DFT results

r²SCAN predicts that neutral Ni on the Al site (4-fold site) in Al$_6$NiZn$_2$ [P31m, #157] (periodic cell with 27 atoms) has a mean density of states in a window of roughly ±0.4 eV centred on E$_F$ of 0.348 states/eV per atom.
r²SCAN predicts that Ir$_3$Mo$_2$Si$_4$ [Imm2, #44] has an enthalpy of formation of -0.45 eV/atom.
r²SCAN predicts that a Nb-for-Zr substitution in AlC$_2$Ta$_2$Zr [P6$_3$/mmc, #194] (1 out of 8) has a unit cell dimension a of 3.156 Å, a c lattice constant of 19.25 Å, an average bond length at the dopant site (6 nearest neighbors) of 2.286 Å and a volumetric strain based on volume per atom of -0.618 %.
HSEsol gives the (001) Ge$_2$IrMo$_2$Ni surface [P$\bar{4}$m2, #115] (thickness t = 12.6 Å) a vacuum work function of 4.22 eV.
GGA-PBEsol gives a neutral Cd-on-Zn antisite (site 2 of 2) in MgCdZnSe3 [P3m1] (48-atom cell) a calculated largest energy gap near the Fermi level of 0.991 eV and a calculated E$_{gap}$ (HOMO-LUMO) of 0.991 eV.
r2SCAN+D3(BJ)-ATM predicts that AlCu$_3$Nb$_2$ [P6$_3$/mmc, #194] has a mean density of states in a window of roughly ±0.4 eV centred on E$_F$ of 0.779 states/eV per atom, a spin polarization near the Fermi level of -41.61 % and a highest spin magnetic moment among all atomic sites of 0.630 μB.
r²SCAN predicts that As$_2$LaScTe$_2$ [Pmn2$_1$, #31] has an enthalpy of formation of -1.30 eV/atom.
HSE06 predicts that MoO$_4$Sn [I4$_1$md, #109] (remark: not the ground state) has a mean density of states in a window of roughly ±0.4 eV centred on E$_F$ of 0.024 states/eV per atom, a spin polarization near the Fermi level of 100 % and a highest spin magnetic moment among all atomic sites of 1.319 μB.
GGA-PBEsol predicts that BeSeTeZn [P3m1, #156] has a unit cell dimension a of 3.962 Å, a c lattice constant of 6.524 Å, a ρ of 5.260 g/cm^3, a mean NN distance of 2.330 Å and a mean nearest-neighbour (NN) distance of zinc for a coordination number of 4 of 2.486 Å.
HSE06 gives a (110) film of Ta4Rh (about 10 Å thick ({310} on the underlying cubic axes)) a calculated bandgap energy of 0.00 eV.
BEEF-vdW predicts that an atomically thin sheet of AsMnS$_4$ has a mean density of states in a window of roughly ±0.4 eV centred on E$_F$ of 0.249 states/eV per atom, a spin polarization near the Fermi level of -26.28 % and a highest spin magnetic moment among all atomic sites of 2.527 μB.
GGA-PBEsol predicts that a neutral B interstitial in PtRh$_2$Zr$_5$ [Fmmm, #69] (32-atom cell, chemical potentials of the pure elements) has an E$_f$ of -0.19 eV.
GGA-PBEsol predicts that Al substituting for Pt (next to 8 Co and 4 Pt) in Fe3Co2Pt7Ni2 [P4/mmm] (14.3% Al) has a mean density of states in a window of roughly ±0.4 eV centred on E$_F$ of 1.083 states/eV per atom, a spin polarization near the Fermi level of -33.70 %, a net spin magnetization integrated over the cell of 13.8 μB and a highest spin magnetic moment among all atomic sites of 2.896 μB.
SevenNet-0 (machine-learned potential) gives Co$_2$Ge$_2$MoSiTi$_3$ [Pm, #6] an enthalpy of formation of -0.68 eV/atom.
GGA-PBEsol predicts that a Bi-for-Sc substitution (site 1 of 3) in S$_8$Sc$_5$Y$_3$ [R$\bar{3}$m, #166] (1 out of 10) has a substitution energy of 4.23 eV.
HSE06 predicts that a Zn-for-Ga substitution (next to 1 As and 3 Sb) in As$_3$Ga$_2$In$_4$Sb$_3$ [P1, #1] (1 out of 6) has a calculated E$_{gap}$ (HOMO-LUMO) of 0.000 eV.
GGA-PBEsol gives Ca$_2$Pd$_3$PtSi$_4$ [C222, #21] a mean density of states in a window of roughly ±0.4 eV centred on E$_F$ of 0.438 states/eV per atom.
r²SCAN predicts that O$_6$ThTiZr [Cm, #8] has an average volume per atom of 13.8 Å3/atom.
GGA-PBEsol predicts that Cu$_4$Ge$_2$Ti$_3$ [P$\bar{6}$2m, #189] has a bulk modulus B of 156 GPa.
TASK gives neutral interstitial N in H$_3$Li$_3$N$_2$ [Pm, #6] (periodic cell with 32 atoms) a net spin magnetization integrated over the cell of 1 μB and a highest spin magnetic moment among all atomic sites of 0.413 μB.
r²SCAN predicts that Ba2Ta2O7 [Cmcm] has a calculated largest energy gap near the Fermi level of 3.467 eV and a calculated E$_{gap}$ (HOMO-LUMO) of 3.467 eV.
GGA-PBEsol gives neutral S on the Pd site in PdS$_4$U$_2$ [Fdd2, #43] (28-atom cell, chemical potentials of the pure elements) an E$_f$ of 0.53 eV.
GGA-PBEsol predicts that PdSiTi [Pnma, #62] has an average volume per atom of 14.4 Å3/atom.
GGA-PBEsol predicts that the (010) Hf$_2$MgO$_5$ surface [Cmcm, #63] (thickness t = 10.3 Å) has an electron affinity of 3.65 eV.